First-principles data

Crystal  Symmetry  System  Theory  Remark  Result
cesium copper oxide CsCuO2  Cmcm  -  r2SCAN+U  -  net magnetic moment μ 0.00 μB per atom
cadmium gallium tin phosphide CdGa2SnP4  I-42m  temperature: 300  Boltzmann equation in r2SCAN+rVV10  -  average lattice thermal conductivity at 300 K (r2SCAN+rVV10) 26.8 W/m·K; lattice thermal conductivity along the least conductive direction at 300 K (BTE, r2SCAN) 24.59 W/m·K; max-to-min anisotropy ratio of the phonon thermal conductivity at 300 K from r²SCAN BTE calculations 1.14; mean ratio of phonon line width to phonon frequency at 300 K (DFT-BTE, r2SCAN) 0.32 %; fraction of the phonon thermal conductivity carried by interband tunneling at 300 K (r2SCAN BTE) 0.26 %
Cs2GeO3(1 1 -1) surface  C2/m  -  r2SCAN meta-GGA  -  ionization potential (IP) 4.14 eV
gallium tin vanadium oxide GaSnVO5  P-1  temperature: 300  HSE06 hybrid DFT  without scattering by spins  HSE06 BTE lattice thermal conductivity κL in the best-conducting direction at 300 K 33.22 W/m·K; directionally averaged lattice thermal conductivity κL of the isotopically pure crystal at 300 K from the HSE06 phonon BTE 18.63 W/m·K; a-axis lattice thermal conductivity at 300 K (BTE, HSE06) 33.21 W/m·K; lattice thermal conductivity along the b axis at 300 K from the Boltzmann transport equation with HSE06 9.76 W/m·K; lattice part of the thermal conductivity parallel to c at 300 K (Boltzmann transport theory, HSE06 hybrid DFT) 12.80 W/m·K
Li24B3As3P8O32  P321  -  r2SCAN with independent particles and HSE06's gap, at long wavelengths  -  independent-particle birefringence Δn in the long-wavelength limit 0.478; long-wavelength refractive index (IPA) 1.96
KCaTa2O6  Pmn21  -  r2SCAN meta-GGA  -  lowest plasma energy ħω_p over all polarisations 3.64 eV; ωp,mid/ωp,max (principal values) 0.98; total solar absorptance of a smooth, flat surface 53 %; luminous transmittance in daylight (10 nm film) 97 %; Q_LSP (−ε′/ε″) at 633 nm 0.00; reflectivity at 633 nm 4 %
intermetallic BaSr3Zn4Sn19  R3m  -  r2SCAN meta-GGA  -  bulk modulus B0 43 GPa
thallium indium telluride TlIn3Te4  I422  -  r2SCAN meta-GGA  -  electronic part of the relative permittivity at the r²SCAN level 11.57